Task: estimate the r²SCAN+rVV10 result for 4-atom Ir cluster on α-SiO2(101) (cristobalite) with a surface F density of 4.9 nm⁻² (lowest form found, unreacted with the surface) (remark: this method missed its lab check; rests on an intact structure that is metastable against reacting with the surface).
Answer: formation energy per atom with respect to bulk metal 3.96 eV, cluster binding energy per atom with respect to atoms in vacuum (> 0 if bound) 3.62 eV and fragmentation energy into adsorbed clusters of 2 and 2 atoms 4.34 eV

Task: estimate the r²SCAN+rVV10 result for a 3-atom Rh cluster on chlorinated monoclinic HfO2(-111), with 2.3 terminal Cl and 6.9 bridging Cl per nm² (lowest form found, including any reaction with the surface) (remark: this method missed its lab check; an atom lies within the surface; it reacts with the surface, and a lower structure may well be missing).
Answer: formation energy per atom with respect to bulk metal 1.64 eV and cluster binding energy per atom with respect to atoms in vacuum (> 0 if bound) 4.15 eV

Task: estimate the r²SCAN+rVV10 result for W_5 on β-Si3N4(10-10) (4.5 NH2 nm⁻² and 4.5 NH nm⁻²) (lowest form found, unreacted with the surface) (remark: this method missed its lab check; rests on an intact structure that is metastable against reacting with the surface).
Answer: formation energy per atom with respect to bulk metal 3.50 eV, cluster binding energy per atom with respect to atoms in vacuum (> 0 if bound) 4.85 eV and fragmentation energy into adsorbed clusters of 3 and 2 atoms 6.67 eV

Task: estimate the DFT-PBEsol result for the Cu_2 cluster on H-terminated Si0.5Ge0.5(100)-(2×1) (one H per dimer atom) (lowest form found, unreacted with the surface) (remark: the same calculation in r2SCAN+rVV10 missed its lab check; rests on an intact structure that is metastable against reacting with the surface).
Answer: formation energy per atom with respect to bulk metal 1.40 eV and cluster binding energy per atom with respect to atoms in vacuum (> 0 if bound) 2.68 eV